Computed values

CoCu2Al3 (11-20) (P3m1, no. 156) (5.4 Å thick film) was studied in PBEsol, where its work function equals 4.40 eV.
Within HSE06, a (0001) film of Fe2Al (about 10 Å thick ({111} on the underlying cubic axes), with Mn for the outermost Fe) (remark: doubtful) is found to have a work function of 3.65 eV.